Computed values

- GeWO4 in Cmmm: r2SCAN+U shear modulus G 110 GPa, modulus of elasticity 291 GPa
- Ca2YN2 in R-3m: r²SCAN shear modulus G 21 GPa, modulus of elasticity 56 GPa
- Be1 K1 N1 in I4/mmm: r²SCAN shear modulus G 9 GPa, modulus of elasticity 25 GPa
- vanadium mononitride in P6₃mc: r²SCAN shear modulus G 66 GPa, modulus of elasticity 182 GPa; vs observed: VN (NaCl type, Fm-3m): shear modulus 142 GPa, Young's modulus 357 GPa
- B4 La2 Pt1 Rh5 in Pmmm: r²SCAN shear modulus G 106 GPa, modulus of elasticity 273 GPa
- Co1 N2 Re1 in P6₃/mmc: r²SCAN shear modulus G 85 GPa, modulus of elasticity 230 GPa
- Ga10 N8 O1 in P3m1: r²SCAN shear modulus G 74 GPa, modulus of elasticity 193 GPa
- C4 K3 S1 in R-3m: r2SCAN+rVV10 shear modulus G 27 GPa, modulus of elasticity 65 GPa
- Au1 Cu1 O6 Pt2 in Cmmm: r2SCAN+U shear modulus G 46 GPa, modulus of elasticity 127 GPa
- CuFe4Au3O8 in R-3m: r2SCAN+U shear modulus G 53 GPa, modulus of elasticity 143 GPa
- C4 Si3 in Pbam: r2SCAN+rVV10 shear modulus G 171 GPa, modulus of elasticity 412 GPa
- lead diselenide in Pa-3: r2SCAN+rVV10 shear modulus G 8 GPa, modulus of elasticity 22 GPa
- Al1 Ge1 Na1 Sn4 in P1: r2SCAN+rVV10 shear modulus G 24 GPa, modulus of elasticity 62 GPa
- Ge12 Ti5 V1 in F222: r²SCAN shear modulus G 96 GPa, modulus of elasticity 229 GPa
- Hg1 Mo3 Se6 in C2/m: r2SCAN+rVV10 shear modulus G 23 GPa, modulus of elasticity 58 GPa
- La2 Nd1 Te3 in P-62m: r²SCAN shear modulus G 32 GPa, modulus of elasticity 80 GPa